Computed values

| Formula | Case | Functional | Remark | Result |
|---|---|---|---|---|
| N at the Rh(111)/bcc Ta(110) coincidence interface | one solute per 0.75 nm² of interface, lattice-matched at 6:5 surface cells with a 19.5° twist, mismatch strain of -0.4% and -2.4% taken up by Ta | RPBE | the same calculation in r2SCAN missed its lab check; an idealized interface, with no sites tried inside the Ta; the conductor would break within itself first | ΔW<sub>sep</sub> per solute atom (Rice-Wang), solute on the Ta fracture surface, negative for embrittlement -1.23 eV |
| N at the coincidence interface of Cu(111) with Ru(0001) | one solute atom per 0.72 nm², matched at 13:12 surface cells, rotated by 16.1°, Ru strained by -2.7% and -2.7% | r²SCAN | this method missed its lab check; an idealized interface, with no sites tried inside the Ru; the conductor would break within itself first | ΔW<sub>sep</sub> per solute atom (Rice-Wang), solute on the Cu fracture surface, negative for embrittlement 1.05 eV; solute-induced change in work of separation, with the solute on the Cu side after fracture 0.23 J/m^2 |
| Si at the Ir/TiN coincidence phase boundary with (111) planes facing each other and N-terminated TiN | one impurity atom per 1.02 nm², near-coincidence match of 16:13 surface cells, in-plane rotation 13.9°, misfit accommodated by straining TiN 0.8% and 0.8% | RPBE | the same calculation in r2SCAN missed its lab check; an idealized interface, with no sites tried inside the TiN | free-surface minus interface segregation energy per solute atom (Rice-Wang, negative = embrittling), with the solute on the TiN fracture surface 0.42 eV |
| Al at the coincidence interface of Rh(111) with N-terminated TiN(111) | one solute atom per 1.00 nm², matched at 16:13 surface cells, rotated by 13.9°, TiN strained by -0.4% and -0.4% | RPBE | the same calculation in r2SCAN missed its lab check; an idealized interface, with no sites tried inside the TiN | ΔW<sub>sep</sub> per solute atom (Rice-Wang), solute on the Rh fracture surface, negative for embrittlement -0.04 eV |
| F-doped Σ11 (332)[1-10] symmetric tilt grain boundary in bcc Mo | Γ = 1/0.93 atoms/nm² | GGA-PBEsol | only its sign in r2SCAN was checked against measurements | ΔW<sub>sep</sub> per solute atom (Rice-Wang), solute at the most stable site of either fracture surface, negative for embrittlement -3.40 eV |
| molybdenum at the (11-21)[1-100] symmetric tilt grain boundary in hcp ruthenium | Γ = 1/0.84 atoms/nm² | RPBE | only its sign in r2SCAN was checked against measurements | ΔW<sub>sep</sub> per solute atom (Rice-Wang), solute at the most stable site of either fracture surface, negative for embrittlement -0.13 eV |
| interstitial N at the coincidence interface of tetragonal MoSi2(110) with two sheets of graphene | one solute atom per 0.71 nm², matched at 4:13 surface cells, rotated by 13.9°, graphene strained by 2.1% and 1.8% | rev-vdW-DF2 | the same calculation in r2SCAN missed its lab check; an idealized interface, with no sites tried inside the graphene | free-surface minus interface segregation energy per solute atom (Rice-Wang, negative = embrittling), with the solute on the MoSi<sub>2</sub> fracture surface -0.17 eV |
| interstitial B atom at the Σ11 (113)[1-10] symmetric tilt boundary of fluorite-structured NiSi<sub>2</sub> | Γ = 1/0.72 atoms/nm² | RPBE | not checked against measurements | ΔW<sub>sep</sub> per solute atom (Rice-Wang), solute at the most stable site of either fracture surface, negative for embrittlement 0.09 eV |
| F at the coincidence interface of Rh(111) with two sheets of graphene | one solute atom per 0.81 nm², matched at 13:16 surface cells, rotated by 13.9°, graphene strained by -1.6% and -1.6% | r²SCAN+rVV10 | the same calculation in r2SCAN missed its lab check; an idealized interface, with no sites tried inside the graphene; the host has moments that may be an artifact | change in work of separation per solute atom (Rice-Wang model, solute left on the graphene surface, negative for embrittlement) 1.40 eV; change in the work of separation per area (solute on the graphene fracture surface) 0.28 J/m² |
| F segregated at the Σ3 (111)[1-10] symmetric tilt grain boundary in fcc Rh | Γ = 1/0.75 atoms/nm² | r²SCAN | only its sign was checked against measurements; the host has moments that may be an artifact | ΔW<sub>sep</sub> per solute atom (Rice-Wang), solute at the most stable site of either fracture surface, negative for embrittlement -3.54 eV; solute-induced change in work of separation, with the solute at its most stable site on either fracture surface -0.76 J/m^2 |
| Co at the coincidence interface of Rh(111) with β-Si3N4(0001) | one solute atom per 1.56 nm², matched at 25:3 surface cells, rotated by 30°, Si3N4 strained by 2% and 2% | GGA-PBEsol | the same calculation in r2SCAN missed its lab check; an idealized interface, with no sites tried inside the Si3N4 | ΔW<sub>sep</sub> per solute atom (Rice-Wang), solute on the Rh fracture surface, negative for embrittlement 0.01 eV |
| Ta at the coincidence interface of Mo(110) with Ti-terminated TiN(111) | one solute atom per 0.98 nm², matched at 14:13 surface cells, rotated by 0.8°, TiN strained by 0.2% and -2.7% | r²SCAN | this method missed its lab check; an idealized interface, with no sites tried inside the TiN | ΔW<sub>sep</sub> per solute atom (Rice-Wang), solute on the Mo fracture surface, negative for embrittlement -0.09 eV; solute-induced change in work of separation, with the solute on the Mo side after fracture -0.01 J/m^2 |
| Mo substituting for Al at the Σ5 (310)[001] symmetric tilt grain boundary in CsCl-type NiAl | one solute atom per 0.78 nm² | r²SCAN | not checked against measurements; the host has moments that may be an artifact | ΔW<sub>sep</sub> per solute atom (Rice-Wang), solute at the most stable site of either fracture surface, negative for embrittlement 0.16 eV; solute-induced change in work of separation, with the solute at its most stable site on either fracture surface 0.03 J/m^2; solute segregation energy to the free surface of NiAl, substitutional bulk reference, most favourable site on either fracture surface (negative favours segregation) -0.29 eV |
| S incorporated on the Si sublattice where Si-terminated CoSi<sub>2</sub>(111) meets Ta-terminated WC-type TaN(0001) in a coincidence lattice | one impurity atom per 0.86 nm², near-coincidence match of 7:12 surface cells, in-plane rotation 10.9°, misfit accommodated by straining TaN -2.2% and -2.2% | r²SCAN | this method missed its lab check; an idealized interface, with no sites tried inside the TaN; the conductor would break within itself first | free-surface minus interface segregation energy per solute atom (Rice-Wang, negative = embrittling), with the solute on the TaN fracture surface -2.21 eV; change in work of separation per unit area, solute on the TaN fracture surface -0.41 J/m^2 |
| As substitution for Si at the (110) TB in MnP-type NiSi | Γ = 1/0.68 atoms/nm² | RPBE | not checked against measurements; the fracture surfaces are metastable | ΔW<sub>sep</sub> per solute atom (Rice-Wang), as-cleaved solute site, negative for embrittlement -0.57 eV |
| C substituting for Si at the coincidence interface of tetragonal MoSi2(110) with β-Si3N4(0001) | one solute atom per 0.53 nm², matched at 3:1 surface cells, rotated by 29.9°, Si3N4 strained by 3.1% and 2.8% | r²SCAN | this method missed its lab check; an idealized interface, with no sites tried inside the Si3N4; the fracture surfaces are metastable | free-surface minus interface segregation energy per solute atom (Rice-Wang, negative = embrittling), with the solute on the MoSi<sub>2</sub> fracture surface 0.99 eV; change in work of separation per unit area, solute on the MoSi<sub>2</sub> fracture surface 0.30 J/m^2 |
| P at the coincidence interface of Mo(110) with β-Si3N4(0001) | one solute atom per 1.05 nm², matched at 15:2 surface cells, rotated by 19.5°, Si3N4 strained by 3.6% and 1.5% | r²SCAN | this method missed its lab check; an idealized interface, with no sites tried inside the Si3N4; the fracture surfaces are metastable | ΔW<sub>sep</sub> per solute atom (Rice-Wang), solute on the Mo fracture surface, negative for embrittlement -0.93 eV; solute-induced change in work of separation, with the solute on the Mo side after fracture -0.14 J/m^2 |
| Pb at the Σ5 (210)[001] symmetric tilt grain boundary in fcc Al | one solute atom per 0.89 nm² | RPBE | only its sign in r2SCAN was checked against measurements | ΔW<sub>sep</sub> per solute atom (Rice-Wang), solute at the most stable site of either fracture surface, negative for embrittlement -1.08 eV |
| C at the Cu(111)/Ta-terminated rock-salt TaN(111) coincidence interface | one impurity atom per 0.72 nm², near-coincidence match of 13:9 surface cells, in-plane rotation 13.9°, misfit accommodated by straining TaN -2.3% and -2.3% | RPBE | the same calculation in r2SCAN missed its lab check; an idealized interface, with no sites tried inside the TaN; the partner has distorted; the conductor would break within itself first | ΔW<sub>sep</sub> per solute atom (Rice-Wang), solute on the Cu fracture surface, negative for embrittlement 1.80 eV |
| S substituting for Cu at the (112)[1-10] symmetric tilt grain boundary in θ-CuAl2 | one solute atom per 0.83 nm² | RPBE | not checked against measurements; the fracture surfaces are metastable | ΔW<sub>sep</sub> per solute atom (Rice-Wang), solute at the most stable site of either fracture surface, negative for embrittlement -2.46 eV |
| interstitial N at the metastable form of the coincidence interface of NiAl(110) with N-terminated wurtzite AlN(000-1) | one impurity atom per 0.93 nm², near-coincidence match of 8:11 surface cells, in-plane rotation 12.4°, misfit accommodated by straining AlN 3.7% and -2.7% | r²SCAN | this method missed its lab check; an idealized interface, with no sites tried inside the AlN; the clean interface may be only metastable; the conductor would break within itself first; the fracture surfaces are metastable; includes a transfer of charge that parted faces wouldn't have | free-surface minus interface segregation energy per solute atom (Rice-Wang, negative = embrittling), with the solute on the AlN fracture surface 0.18 eV; change in work of separation per unit area, solute on the AlN fracture surface 0.03 J/m^2 |
| C substituting for Si at the (101) twin boundary in C54 TiSi2 | one solute atom per 0.80 nm², with a the shortest axis and c the longest | GGA-PBEsol | not checked against measurements | ΔW<sub>sep</sub> per solute atom (Rice-Wang), solute at the most stable site of either fracture surface, negative for embrittlement -1.01 eV |
| P substituting for Sc at the Σ5 (310)[001] symmetric tilt grain boundary in L1_2-Al<sub>3</sub>Sc | Γ = 1/1.06 atoms/nm² | RPBE | not checked against measurements | ΔW<sub>sep</sub> per solute atom (Rice-Wang), solute at the most stable site of either fracture surface, negative for embrittlement -0.93 eV |
| Co at the Cu(111)/β-Si<sub>3</sub>N<sub>4</sub>(0001) coincidence interface | one impurity atom per 0.50 nm², near-coincidence match of 9:1 surface cells, in-plane rotation 0°, misfit accommodated by straining Si<sub>3</sub>N<sub>4</sub> -0.3% and -0.3% | r²SCAN | this method missed its lab check; an idealized interface, with no sites tried inside the Si3N4; the conductor would break within itself first; the fracture surfaces are metastable | ΔW<sub>sep</sub> per solute atom (Rice-Wang), solute on the Cu fracture surface, negative for embrittlement 0.28 eV; solute-induced change in work of separation, with the solute on the Cu side after fracture 0.09 J/m^2 |
| interfacial oxygen interstitial in coincidence-matched CoSi<sub>2</sub>(111)/Ru(0001) with the CoSi<sub>2</sub> slab terminated by Si | one solute per 0.86 nm² of interface, lattice-matched at 7:13 surface cells with a 5.2° twist, mismatch strain of 2% and 2% taken up by Ru | r²SCAN | this method missed its lab check; an idealized interface, with no sites tried inside the Ru; the conductor would break within itself first | free-surface minus interface segregation energy per solute atom (Rice-Wang, negative = embrittling), with the solute on the CoSi<sub>2</sub> fracture surface -0.85 eV; change in work of separation per unit area, solute on the CoSi<sub>2</sub> fracture surface -0.16 J/m^2 |
| P substituting for Al at the Σ7 (321)[-111] symmetric tilt grain boundary in CsCl-type RuAl | one solute atom per 1.00 nm² | RPBE | not checked against measurements | ΔW<sub>sep</sub> per solute atom (Rice-Wang), solute at the most stable site of either fracture surface, negative for embrittlement -0.31 eV |
| zinc at the Σ5 (310)[001] symmetric tilt grain boundary in fcc copper | Γ = 1/0.81 atoms/nm² | r²SCAN | only its sign was checked against measurements | ΔW<sub>sep</sub> per solute atom (Rice-Wang), solute at the most stable site of either fracture surface, negative for embrittlement -0.16 eV; solute-induced change in work of separation, with the solute at its most stable site on either fracture surface -0.03 J/m^2 |
| interstitial H at the coincidence interface of B20 CoSi(001) with TiN(001) | one impurity atom per 0.77 nm², near-coincidence match of 4:9 surface cells, in-plane rotation 0°, misfit accommodated by straining TiN -2.4% and -2.4% | GGA-PBEsol | the same calculation in r2SCAN missed its lab check; an idealized interface, with no sites tried inside the TiN; the interface was relaxed in a higher electronic state | free-surface minus interface segregation energy per solute atom (Rice-Wang, negative = embrittling), with the solute on the CoSi fracture surface -0.33 eV |
| arsenic substituted for silicon at the (103)[010] symmetrical tilt grain boundary in C11b-structured WSi<sub>2</sub> | Γ = 1/1.00 atoms/nm² | r²SCAN | not checked against measurements | ΔW<sub>sep</sub> per solute atom (Rice-Wang), as-cleaved solute site, negative for embrittlement -1.14 eV; change in ideal work of separation per area, solute remaining where cleavage leaves it -0.18 J/m^2; free surface segregation energy E<sub>seg</sub> (bulk WSi<sub>2</sub> substitutional reference, solute not moved from its as-cleaved site, exothermic negative) -1.45 eV |
| Cl substituting Co at the coincidence heterointerface of B20-structure CoSi(001) with O-terminated α-quartz SiO<sub>2</sub>(0001) | one impurity atom per 1.54 nm², near-coincidence match of 8:7 surface cells, in-plane rotation 0°, misfit accommodated by straining SiO<sub>2</sub> 2.9% and 1.8% | GGA-PBEsol | the same calculation in r2SCAN missed its lab check; an idealized interface, with no sites tried inside the SiO2; the partner has distorted; the host has moments that may be an artifact; the interface was relaxed in a higher electronic state; the fracture surfaces are metastable; the conductor would break within itself first; the bare oxygen-rich face may have a lower form | free-surface minus interface segregation energy per solute atom (Rice-Wang, negative = embrittling), with the solute on the CoSi fracture surface -0.99 eV |
| NiSi<sub>2</sub>(111)/3C-SiC(111) coincidence interface (Si/Si termination) containing interstitial O | one impurity atom per 1.13 nm², near-coincidence match of 9:13 surface cells, in-plane rotation 13.9°, misfit accommodated by straining SiC 2.9% and 2.9% | RPBE | the same calculation in r2SCAN missed its lab check; an idealized interface, with no sites tried inside the SiC; the conductor would break within itself first | free-surface minus interface segregation energy per solute atom (Rice-Wang, negative = embrittling), with the solute on the NiSi<sub>2</sub> fracture surface 0.63 eV |
| C on the Si sublattice at the Σ5 (310)[001] symmetric tilt GB of CoSi<sub>2</sub> with the fluorite structure | Γ = 1/0.89 atoms/nm² | GGA-PBEsol | not checked against measurements; the fracture surfaces are metastable | ΔW<sub>sep</sub> per solute atom (Rice-Wang), solute at the most stable site of either fracture surface, negative for embrittlement -0.25 eV |